Crystal & Space group & Case & Functional & Remark & Result \\
\hline
amorphous In-Ga-Zn oxide (In:Ga:Zn = 3:1:2) & - & Ga atom (with a share of the trapped electrons; neighbours O at 1.91, 1.91 and 1.93 Å; nearest metal Zn at 2.42 Å; 1.98 Å from the defect) at an O vacancy holding one H (charge -1; as H on metal; the missing O was bonded to 1 In, 1 Ga and 2 Zn; nearest metals Ga at 2.0 Å, Zn at 2.1 Å, Zn at 2.1 Å, In at 2.5 Å and Ga at 3.3 Å) & r²SCAN & not checked against measurements; a learned potential made the glass; it may ionize in a larger cell; metals trap two of the electrons, and in HSE06 such forms are almost never as stable as charge +1; without the cell's charged background, about 0.2 eV higher per unit of positive charge; with the core hole its sign may differ & initial-state Ga 1s binding-energy shift (relative to its element's mean in the defect-free film) -0.02 eV; initial-state Ga 1s binding-energy shift (relative to the same atom without the defect) -0.24 eV \\
cubic yttrium(III) oxide & - & N$_{\mathrm{O}}$-H$_{\mathrm{i}}$, charge 0, C1 symmetry, atom: the defect's N, with 1 H and 4 Y as neighbours & r²SCAN & - & single-atom (Einstein) wavenumber (stiffest axis, with all other atoms held) 922 cm-1; single-atom (Einstein) wavenumber (middle axis, with all other atoms held) 532 cm-1; single-atom (Einstein) wavenumber (softest axis, with all other atoms held) 413 cm-1 \\
glassy In$_2$O$_3$ & - & H on metal at an O vacancy holding two H (charge +2) & LAK on r2SCAN geometries & such values missed their lab check, which had only other elements; a learned potential made the glass & size of the quadrupole coupling C_Q of ²H (mean over 7 sites) 0.044 MHz; size of the quadrupole coupling C_Q of ²H (lowest of 7 sites) 0.032 MHz; size of the quadrupole coupling C_Q of ²H (highest of 7 sites) 0.055 MHz; scatter (1σ) of the size of the quadrupole coupling C_Q of ²H (over 7 sites) 0.009 MHz \\
Co & P63/mmc & in hydrostatic tension & GGA-PBEsol & past the first instability in PBEsol & hydrostatic tensile stress (at 8% mean linear strain) 32.3 GPa; hydrostatic tensile stress (at 10% mean linear strain) 35.1 GPa; hydrostatic tensile stress (at 12% mean linear strain) 36.6 GPa; hydrostatic tensile stress (at 14% mean linear strain) 37.3 GPa; hydrostatic tensile stress (at 16% mean linear strain) 37.2 GPa; hydrostatic tensile stress (at 18% mean linear strain) 36.7 GPa \\
rupture of the silicon–carbon bond of the low-k organosilicate model compound Si(OH)F$_2$-CH$_3$ by the NH$_2$O⁻ anion in an aqueous medium & - & 3 extra explicit H2O, [etchant] = 1 M, associative pathway & ωB97M-V/C-PCM//B3LYP-D4 & this method missed its lab check & Gibbs energy of the reactant complex relative to the separated reactants (25 °C) -38.6 kJ/mol; Gibbs energy of the first transition state relative to the separated reactants (2 Si-O bonds form and H transfer, 25 °C) 66.6 kJ/mol; Gibbs energy of the intermediate relative to the separated reactants (adduct, 25 °C) 16.3 kJ/mol; Gibbs energy of the second transition state relative to the separated reactants (Si-C breaks and H transfer, 25 °C) 82.4 kJ/mol; Gibbs energy of the product complex relative to the separated reactants (25 °C) -135.0 kJ/mol \\
splitting of CH$_3$CNCH(CH$_2$)CH$_2$* into CH$_2$CH(CH$_2$)N* and CH$_3$C* on the NiAl(100) surface with aluminum as the outermost layer & - & - & RPBE//rev-vdW-DF2 & not checked against measurements & reaction energy (each species adsorbed separately) -0.76 eV \\
[Sr(C$_6$H$_5$O$_7$)(OH)(H$_2$O)$_4$]2- (solvent: water) & - & distorted square antiprismatic, singlet, ligand bound by 1 alcohol OH and 2 carboxyl O, protonated at coordinated alcohol O; ligand, in any protonation state: citrate & B3LYP-D4/C-PCM with no outer waters & - & highest harmonic wavenumber 3844 cm-1 \\
initially bare Si0.5Ge0.5(100), with buckled dimers (p(2×2)), after adsorbing 8.2 Br per nm² & - & reaction 1/2 Br2(g) → Br(surface), 1.23 nm² cell & RPBE//r2SCAN+rVV10 & r2SCAN+rVV10 missed its lab check on metals; a rebuilt layer, which a real surface needn't reach; one random arrangement of the alloy & mean reaction energy (from 6.5 per nm² up to this coverage) -0.29 eV \\
Pca2₁ ZrO$_2$ with Ge on 6.25% and Ti on 6.25% of the cation sites & - & unstressed, one Zr$_{28}$Ge$_2$Ti$_2$O$_{64}$ SQS, +P to −P along the lowest unconstrained path located, 32 f.u. switched & GGA-PBEsol & not checked against measurements; the polar phase is strongly distorted; the path passes a structure below both polar states & switching barrier 2.8 meV per formula unit \\
one Ge atom filling a single Si vacancy 2.1 Å beneath the Sc-terminated (010) facet of ScSi & - & unit-cell axes c < a < b & BEEF-vdW on rescaled rev-vdW-DF2 geometries & the same calculation in rev-vdW-DF2 missed its lab check on pure metals; run without spin, though it may be magnetic; reference state: run without spin, though it may be magnetic & segregation energy (from the like site 5.4 Å deep, negative if this site is favored) -0.01 eV \\
AlN(10-10) fully covered with Al–OH and N–H groups (one adsorbate per top-layer Al or N) & - & band of the O-H stretch of weakly hydrogen-bonded OH bonded to Al (one mode per cell) at the reacting site after the step O-H* + MoO2Cl2 → O-MoO2Cl* + HCl, cell covering 0.9 square nanometres & rev-vdW-DF2 & the product may have lower forms & harmonic wavenumber 3646 cm-1 \\
Si on Ga's site with added H near the interface of Si3N4 on the polar faces of GaN & - & at a depth of 3.3 Å in GaN, measured from interface 1 between its Ga face (0001) and Si$_3$N$_4$ & HISS & one site in one model; the passivant doesn't stay bonded at the defect; its depth differs with its charge; the same calculation in HSE06 missed its lab check & transition level above valence band of GaN (+2/+1) 2.95 eV; transition level above valence band of GaN (+1/0) 3.37 eV \\